Computed values

## OH-terminated wurtzite ZnO(0001) with a bridging hydroxyl density of 5.6 nm⁻², reaction Mo(CO)6 → MoC6O6* (in which the surface's O-H bond parts), 1.08 nm² cell
r²SCAN+rVV10 results
remark: the polar slab has an unscreened field
QTAIM charge of the reacting O atom at the transition state: -1.15 e
QTAIM charge of the reacting H atom at the transition state: 0.60 e
QTAIM charge of the reacting C atom at the transition state: 1.03 e

## bare Ru(0001), tricarbonyl(trimethylenemethane)ruthenium adsorbed on a full inhibitor layer of imidazole (bound by imidazole → C3H3N2* + ½ H2; 4.4 per nm²), less one molecule per cell,, 1.57 nm² cell, gas at 10 Pa
transition-state theory on rev-vdW-DF2//r²SCAN+rVV10 results
remark: not checked against measurements; with estimated vibrations
log10 of the fractional coverage of physisorbed or chemisorbed intact molecules in equilibrium with the gas at 250 °C, not counting reactions: -8.3

## bare W(110), reaction C6H18NSi2* → CH2* + C5H16NSi2* at a full inhibitor layer of hexamethyldisilazane (bound by SiMe3(NHSiMe3) → Si2C6H18N* + ½ H2; 2.0 per nm²), 1.48 nm² cell
r²SCAN+rVV10 results
remark: some of the layer's molecules broke further as it was packed
QTAIM charge of the reacting C atom at the transition state: -1.17 e
QTAIM charge of the reacting Si atom at the transition state: 2.62 e
QTAIM charge of the reacting N atom at the transition state: -1.94 e

## amorphous HfO2 with 6.7 OH per nm², tetrakis(dimethylamido)hafnium adsorbed on a full inhibitor layer of butyltrihydroxysilane (bound by Si(nBu)(OH)3 + OH* → SiC4H11O3* + H2O; 4.2 per nm²), 1.19 nm² cell
transition-state theory on ωB97M-V//r²SCAN+rVV10 results
remark: not checked against measurements; one patch of a glass that a learned potential made; the reference layer relaxed to a lower form; with estimated vibrations
Arrhenius activation energy E_a,des for desorption of the intact molecule, T = 250 °C: 0.72 eV
log10 of the first-order rate constant for molecular desorption in s⁻¹ at 150 °C: 10.5
log10 of the first-order rate constant for molecular desorption in s⁻¹ at 250 °C: 12.2

## bare TiN(100) surface, reaction [C4H10Si]H* + MoCl5 → [C4H10Si]MoCl4* + HCl at a full inhibitor layer of butylsilane (bound by SiH3(nBu) → SiC4H11* + ½ H2; 5.6 per nm²), less one molecule per cell,, 1.78 nm² cell, gas at 10 Pa
transition-state theory on rev-vdW-DF2//r²SCAN+rVV10 results
remark: not checked against measurements; a lower path may exist; from a constrained structure, not a true saddle; other bonds change too; the true top may be higher; with estimated vibrations
log10 of the reaction probability at 400 °C: -23.0

## bare TaN(100), cubic phase, distorted, reaction Hf(NMe2)4 → Hf(NMe2)3* + NMe2* (Hf(NMe2)4 = tetrakis(dimethylamido)hafnium) at a full inhibitor layer of ethanol (bound by EtOH → C2H5O* + ½ H2; 7.8 per nm²), less one molecule per cell,, 1.54 nm² cell, gas at 10 Pa
transition-state theory on rev-vdW-DF2//r²SCAN+rVV10 results
remark: not checked against measurements; a structure isn't fully relaxed; from a constrained structure, not a true saddle; its electronic state is in doubt; the final products' energy is unknown; the ideal slab's distortion is peculiar to this cell; the inhibitors move aside, over an unknown barrier; with estimated vibrations
log10 of the net rate per site in s⁻¹ at 150 °C, ignoring competing reactions: -50.4
log10 of the net rate per site in s⁻¹ at 250 °C, ignoring competing reactions: -42.1
log10 of the net rate per site in s⁻¹ at 350 °C, ignoring competing reactions: -36.4

## SiO2 (amorphous, dried, strained exposed Si, 1.4 free OH/nm²), HfCl4 adsorbed, 1.45 nm² cell, gas at 10 Pa
transition-state theory on ωB97M-V//r²SCAN+rVV10 results
remark: not checked against measurements; one patch of a glass that a learned potential made; the slab has a lower form
log10 of the fractional coverage of physisorbed or chemisorbed intact molecules in equilibrium with the gas at 250 °C, not counting reactions: -1.6

## Cu(111) (clean surface), reaction [C2H2N3]* + Ru(tmm)(CO)3 → [C2H2N3]Ru(tmm)(CO)2* + CO (Ru(tmm)(CO)3 = tricarbonyl(trimethylenemethane)ruthenium) at a full inhibitor layer of 1,2,4-triazole (bound by triazole → C2H2N3* + ½ H2; 5.4 per nm²), 1.48 nm² cell, gas at 10 Pa
transition-state theory on r²SCAN+rVV10 results
remark: not checked against measurements; an unconfirmed saddle; with estimated vibrations
Arrhenius activation energy referenced to the adsorbed state at 250 °C: 1.31 eV
base-10 logarithm of the Arrhenius A factor for reaction from the adsorbed precursor state in s⁻¹ at 250 °C: 12.6
lg(k/s⁻¹) for the reaction starting from the adsorbed state, 250 °C: -0.1
log10(k_−1/s⁻¹) for the reverse step at 250 °C: 5.9
log10 of the reaction probability at 250 °C: -14.3

## a-Al2O3 with a surface OH coverage of 7.2 per nm², reaction O-[C3H9Si]* + MoO2(acac)2 → O-MoO(acac)2(O[C3H9Si])* (MoO2(acac)2 = bis(acetylacetonato)dioxomolybdenum) at a full inhibitor layer of (dimethylamino)trimethylsilane (bound by SiMe3(NMe2) + H* → SiC3H9* + C2H7N; 2.7 per nm²), less one molecule per cell,, 1.11 nm² cell
r²SCAN+rVV10 results
remark: an unconfirmed saddle; one patch of a glass that a learned potential made; the slab has a lower form
QTAIM charge of the reacting Si atom at the transition state: 3.03 e
QTAIM charge of the reacting Mo atom at the transition state: 2.77 e

## bare TiSi2 (C54) (001), reaction C4H9S* → C4H8 + SH* at a full inhibitor layer of butanethiol (bound by BuSH → C4H9S* + H*; 5.1 per nm²), 1.57 nm² cell
transition-state theory on r²SCAN+rVV10 results
remark: this method missed its lab check on layers' densities and losses; the loss may only thin the layer; the slab has a lower form; with estimated vibrations
log10 of the net rate per site in s⁻¹ at 150 °C, ignoring competing reactions: -5.6
log10 of the net rate per site in s⁻¹ at 250 °C, ignoring competing reactions: -1.9
log10 of the net rate per site in s⁻¹ at 350 °C, ignoring competing reactions: 0.6
log10 of the net rate per site in s⁻¹ at 450 °C, ignoring competing reactions: 2.4

## β-Si3N4(0001) surface terminated with 6.0 Si-H and 6.0 NH groups per nm², reaction Si-H* + MoCl5 → Si-Cl* + MoHCl4, 1.50 nm² cell, gas at 10 Pa
transition-state theory on rev-vdW-DF2//r²SCAN+rVV10 results
remark: this method missed its lab check on sticking probabilities; includes a rearrangement of the surface; the adsorbed molecule has a nearly broken bond; with estimated vibrations
log10 of the net rate per site in s⁻¹ at 150 °C, ignoring competing reactions: -7.1
log10 of the net rate per site in s⁻¹ at 250 °C, ignoring competing reactions: -6.0
log10 of the net rate per site in s⁻¹ at 350 °C, ignoring competing reactions: -5.3
log10 of the net rate per site in s⁻¹ at 450 °C, ignoring competing reactions: -4.8

## model native oxide of Mo: a-MoO3, 4.1 OH nm⁻², MoCl5 adsorbed on a full inhibitor layer of bis(dimethylamino)dimethylsilane (bound by SiMe2(NMe2)2 + H* → SiC4H12N* + C2H7N; 2.0 per nm²), less one molecule per cell,, 1.46 nm² cell
rev-vdW-DF2//r²SCAN+rVV10 results
remark: not checked against measurements; it binds more strongly between the inhibitors; one patch of a glass that a learned potential made
energy change on adsorption of the intact molecule (negative if bound): -1.24 eV